- Zn3PtPd [Cmcm]: DFT-r2SCAN interband part of Im ε(ω) at a photon energy of 3 eV 7.1, interband part of Im ε(ω) at a photon energy of 5 eV 7.7
- C4H3KN2O2S [P2/c]: r2SCAN+rVV10 bulk modulus K 26 GPa
- CuZnF5 [C2/c]: DFT-r2SCAN bulk-to-shear modulus ratio 2.88, P-wave velocity VP 5.24 km/s, transverse speed of sound 2.55 km/s, vm 2.87 km/s, Debye temperature (ΘD) 376 K, minimum phonon thermal conductivity 1.1 W/m·K
- SnGa3Rh4Sr2 [P-4m2]: DFT-r2SCAN unscreened plasma energy of the conduction electrons 3.85 eV, unscreened plasma energy (minimum over polarisation directions) 2.81 eV, first (lowest) plasmon energy 12.52 eV, Q_LSP (−ε′/ε″) at 633 nm 0.35, solar absorptance at zero transmittance 37 %, visible light transmission (VLT) through a 10 nm film 29 %